Computed values

| crystal | case | method | remark | closest copper–oxygen distance, charge state +5 [Å] | Cu off-site displacement, q = +5 [Å] | closest copper–oxygen distance, charge state +4 [Å] | Cu off-site displacement, q = +4 [Å] |
|---|---|---|---|---|---|---|---|
| alpha-quartz germanium oxide | germanium-site copper (Cu_Ge) | DD-RSH-CAM | this charge state isn't settled | 1.78 | 1.72 | 1.93 | 2.41 |